Simulation summary

We ran HSE06 on InAlPSb (space group R3m) (lattice fixed to that of InAlAsSb) and found that its computed bandgap is 0.65 eV.

We ran SevenNet-l3i5 (machine-learned potential) on WMoO₆ (space group P2₁) (ε_[100] = +1%, uniaxial) and found that its energy relative to the unstrained structure is 0.456 meV/atom and its uniaxial stress σ (positive in tension) is 0.976 GPa.